Calculated properties

r2SCAN gives VMnCo6 [P-6m2, hexagonal] a formation energy of 0.20 eV per atom. TM gives TaReTe4 [Pmmn] (remark: doubtful: it includes the strain energy of another functional's geometry) a formation energy of -0.27 eV per atom. r2SCAN gives BeZnGe2N4 [Ama2, orthorhombic] (remark: doubtful: two programs disagree under PBEsol) a formation energy of -0.48 eV per atom. HSE06 gives Hf6CuAuAl4 [I4/mmm, tetragonal] a formation energy of -0.33 eV per atom. LDA gives Mg3Sn2ZnO6 [P4mm, tetragonal] (remark: doubtful: it includes the strain energy of another functional's geometry) a formation energy of -1.96 eV per atom. PBEsol predicts that Sc4PdCu2Ga [R-3m, rhombohedral] has a formation energy of -0.53 eV per atom. rSCAN gives HfCo4Ga3 [I4/mmm, tetragonal] (remark: doubtful: it includes the strain energy of another functional's geometry) a formation energy of -0.28 eV per atom. r2SCAN-L gives LiZrRhSi [F-43m, cubic] a formation energy of -0.74 eV per atom. vdW-DF-cx gives CaMgTi4O10 [Amm2, orthorhombic] (remark: doubtful: it includes the strain energy of another functional's geometry) a formation energy of -3.17 eV per atom. r2SCAN predicts that Mn5CoSi6 [Immm, orthorhombic] (remark: not the ground state; doubtful: it includes the strain energy of another functional's geometry) has a formation energy of -0.19 eV per atom. PBEsol gives MgInVCl6 [P312, trigonal] a formation energy of -1.38 eV per atom. RPA@r2SCAN predicts that CoPtNi2Si4 [Pmm2, orthorhombic] (remark: doubtful: it includes the strain energy of another functional's geometry) has a formation energy of -0.37 eV per atom.